compound  space group  functional  remark  density of states within about 0.2 eV of the Fermi level [states/eV per atom]  mean Fermi velocity [10⁵ m/s]
Nb<sub>2</sub>CSi  Imm2, No. 44  vdW-DF2  doubtful: the cells may differ in a second way, such as a distortion that only some of them made, so their differences needn't come from the stated change  0.346  2.505